Calculated properties

sodium fluoroborate [I4̄] was studied in HSE06, where its calculated smallest direct band-gap energy E_g,dir equals 9.36 eV.